Relaxed structures from a DFT study of Be on Si's site next to Ti on Si's site in SiC (P63mc); 4H polytype, on the Si site with 4 C at 1.89 to 1.90 Å and the Si site with 4 C at 1.88 to 1.89 Å

They can include metastable forms, forms that only their symmetry keeps from distorting, and reference structures, such as a clean host or a free molecule. Many lattices were held, and may come from another functional. Learned potentials proposed many of the starting structures, and made any amorphous part.

A supercell with the defect (1 Be, 80 C, 78 Si and 1 Ti atoms, charge -2), relaxed in r2SCAN:
160
Lattice="-6.1558 10.6622 0 7.6948 -2.6655 -10.0772 -12.3116 -5.3311 0" pbc="T T T"
Si -6.156 -5.33 -10.074
Si -4.614 -2.667 -10.076
Si -1.537 -2.665 -10.076
Si 7.682 -2.665 -10.076
Si 4.616 2.654 -10.076
C -6.155 -5.328 -8.187
C -3.079 -5.33 -8.188
C -7.692 -2.669 -8.186
C -4.616 -2.666 -8.187
C -1.538 -2.664 -8.186
C 1.539 -2.664 -8.19
C 4.617 -2.659 -8.187
C -9.233 0.001 -8.192
C -6.156 -0.002 -8.196
C -3.074 -0.001 -8.193
C 0.002 0.001 -8.189
C 3.079 0 -8.188
C -10.776 2.668 -8.186
C -7.698 2.667 -8.196
C -1.524 2.663 -8.184
C 1.545 2.665 -8.188
C -6.156 5.336 -8.193
C -3.074 5.345 -8.184
C 0.001 5.332 -8.191
C -4.614 2.668 -8.149
Si -0.001 -3.554 -7.556
Si -7.692 -0.888 -7.56
Si -4.614 -0.886 -7.556
Si -1.54 -0.887 -7.556
Si 1.537 -0.889 -7.559
Si -9.233 1.78 -7.56
Si -6.148 1.782 -7.569
Si -3.076 1.784 -7.569
Si 0.001 1.778 -7.556
Si 3.079 1.777 -7.555
Si -7.692 4.444 -7.556
Si -4.611 4.442 -7.568
Si -1.542 4.442 -7.564
Si 1.538 4.443 -7.561
Si -3.078 7.109 -7.557
Si -0.003 7.108 -7.557
Si -4.618 -6.214 -7.542
Si -6.151 -3.556 -7.541
Si -3.078 -3.554 -7.545
Si 4.62 -0.886 -7.548
C -7.693 -6.216 -5.66
C -9.234 -3.554 -5.663
C -6.153 -3.557 -5.652
C -3.08 -3.554 -5.659
C -10.773 -0.888 -5.664
C -7.695 -0.887 -5.668
C -4.618 -0.887 -5.67
C -1.54 -0.889 -5.662
C 1.535 -0.889 -5.665
C -12.313 1.777 -5.664
C -9.234 1.777 -5.668
C -6.162 1.774 -5.665
C -3.072 1.775 -5.663
C 0.004 1.776 -5.659
C -10.775 4.447 -5.652
C -7.695 4.443 -5.67
C -4.617 4.449 -5.663
C -1.539 4.444 -5.663
C -6.158 7.109 -5.662
C -3.081 7.111 -5.662
Si -6.148 -5.326 -4.97
Si -10.77 -2.666 -5.036
Si -7.687 -2.665 -5.037
Si -4.614 -2.669 -4.99
Si -1.547 -2.67 -5.031
Si -9.23 0.002 -5.04
Si -6.152 0 -5.036
Si -3.082 -0.002 -5.036
Si -0.003 -0.002 -5.037
Si 3.077 -0.003 -5.038
Si -10.769 2.672 -5.038
Si -7.694 2.67 -5.036
Si -4.618 2.665 -5.05
Si -1.539 2.665 -5.04
Si -9.236 5.336 -4.99
Si -6.159 5.329 -5.035
Si -3.081 5.332 -5.04
Si 0 5.334 -5.038
Si -4.621 7.996 -5.037
Si -1.543 8 -5.038
C -9.254 -5.332 -3.157
C -7.696 -2.658 -3.161
C -4.616 -2.651 -3.151
C -9.234 -0.001 -3.154
C -13.861 2.649 -3.157
C -10.766 2.66 -3.161
C -4.618 2.663 -3.155
C -9.22 5.324 -3.151
C -3.077 5.325 -3.151
C -10.773 -2.665 -3.148
C -12.309 0 -3.149
C -6.162 -0.001 -3.149
C -3.075 0.003 -3.148
C -0.008 -0.001 -3.149
C -7.697 2.66 -3.149
C -1.537 2.667 -3.149
C -12.338 5.316 -3.107
C -6.15 5.332 -3.148
C -7.698 7.995 -3.147
C -4.621 7.995 -3.149
Si -10.78 -4.446 -2.519
Si -7.694 -4.441 -2.543
Si -12.31 -1.776 -2.518
Si -9.225 -1.777 -2.52
Si -6.122 -1.804 -2.532
Si -3.11 -1.801 -2.528
Si -13.853 0.883 -2.52
Si -10.767 0.895 -2.521
Si -7.691 0.89 -2.523
Si -4.62 0.881 -2.526
Si -1.547 0.886 -2.52
Si -3.081 3.549 -2.523
Si -15.388 3.554 -2.527
Si -12.309 3.554 -2.543
Si -9.238 3.595 -2.533
Si -6.16 3.554 -2.527
Be -10.75 6.232 -2.533
Si -7.73 6.202 -2.528
Si -4.619 6.215 -2.522
Si -6.167 8.879 -2.52
C -12.302 3.402 -0.677
C -13.976 6.301 -0.677
C -10.799 -4.443 -0.623
C -12.313 -1.777 -0.623
C -9.244 -1.759 -0.624
C -6.154 -1.774 -0.627
C -13.861 0.864 -0.623
C -10.761 0.87 -0.624
C -7.693 0.889 -0.624
C -4.618 0.889 -0.626
C -1.544 0.895 -0.623
C -3.081 3.546 -0.625
C -15.386 3.555 -0.629
C -9.228 3.553 -0.627
C -6.152 3.553 -0.626
C -7.668 6.218 -0.624
C -4.607 6.217 -0.624
C -10.657 6.284 -0.621
C -9.221 8.907 -0.624
C -6.154 8.887 -0.623
Ti -12.279 5.347 -0.16
Si -10.774 -2.664 0.001
Si -7.703 -2.645 -0.01
Si -6.156 -0.006 -0.007
Si -3.078 0.002 -0.003
Si -13.848 2.645 -0.009
Si -10.758 2.648 -0.01
Si -7.697 2.668 -0.007
Si -4.62 2.661 -0.002
Si -15.406 5.341 -0.009
Si -9.228 5.347 -0.015
Si -6.151 5.333 -0.005
Si -10.756 7.991 -0.015
Si -7.699 7.994 -0.01
Si -4.615 7.997 -0.005
